First-principles data

[hybrid DFT (HSE06)] Y5GaAl4 (110) in P4/mmm, slab thickness = 10.1 Å: density of states within about 0.2 eV of the Fermi level = 0.430 states/eV per atom
[DFT-PBEsol] NiCu, (001) film, film thickness ca. 8 Å, Miller–Bravais indices {10-11} in the hexagonal parent, Pt substitution at the outermost Cu positions: density of states within about 0.2 eV of the Fermi level = 1.420 states/eV per atom, spin polarisation near the Fermi level = -34.19 %, largest spin moment on one atom = 0.363 μB
[DFT (r2SCAN)] Y3AuZn2 (11-20) in P-3m1, slab thickness = 5.0 Å: density of states within about 0.2 eV of the Fermi level = 1.054 states/eV per atom
[HSE12s] Co2NiCu in R3m, (11-20) surface, 7.4 Å film: density of states within about 0.2 eV of the Fermi level = 0.227 states/eV per atom, spin polarisation near the Fermi level = 27.75 %, largest spin moment on one atom = 2.403 μB
[PBEsol+D3(BJ)] Mg2Ga in P63/mmc: density of states within about 0.2 eV of the Fermi level = 0.368 states/eV per atom
[r²SCAN+D3(BJ)] NbSnS2Se2 in C2/m, sheet, layer count 1: density of states within about 0.2 eV of the Fermi level = 0.425 states/eV per atom
[hybrid DFT (HSE06)] Ti2ZnGe3 (110) in Amm2, slab thickness = 7.7 Å: density of states within about 0.2 eV of the Fermi level = 0.317 states/eV per atom
[DFT (r2SCAN)] TiZn3, (0001) film, about 8 Å thick, with Pt for the outermost Zn: density of states within about 0.2 eV of the Fermi level = 0.587 states/eV per atom
[MS0] NbAuAl (100) in I4mm, slab thickness = 8.9 Å: density of states within about 0.2 eV of the Fermi level = 0.559 states/eV per atom
[DFT (r2SCAN)] La2CoSi in R3m: density of states within about 0.2 eV of the Fermi level = 0.950 states/eV per atom, mean Fermi velocity = 2.363 10⁵ m/s
[DFT-PBEsol] Sc4Bi2O (100) in I4/mmm, slab thickness = 6.4 Å: density of states within about 0.2 eV of the Fermi level = 1.280 states/eV per atom
[DFT-PBEsol] SrAuBi2 in P4/nmm: density of states within about 0.2 eV of the Fermi level = 0.526 states/eV per atom
[hybrid DFT (HSE06)] Y2ZrSb3 in I4/mmm: density of states within about 0.2 eV of the Fermi level = 0.308 states/eV per atom
[r²SCAN+SOC] Ti5Nb in Amm2: density of states within about 0.2 eV of the Fermi level = 1.189 states/eV per atom
[DFT-PBEsol] AgCu9 in P4/mmm: density of states within about 0.2 eV of the Fermi level = 0.296 states/eV per atom
[optB88-vdW] AgSb2Te4 in R-3m: density of states within about 0.2 eV of the Fermi level = 0.591 states/eV per atom